## amorphous InGaZnO4 with 6.9 OH groups/nm², surface O atom (bonded to Ga, and to Si of the adsorbate; 0.4 Å above the adsorbate-free surface's top heavy atom) beside the adsorbed product of the step O-H* + SiMe3(NMe2) → O-SiMe3* + HNMe2, θ = 0.86 nm⁻²
r2SCAN+rVV10 results
remark: one small patch, and a learned potential made the glass; the surface is metastable, as it has a lower form; the product may have lower forms
oxygen–gallium bond length: 1.77 angstrom
substrate–adsorbate bond distance d(O–Si): 1.63 angstrom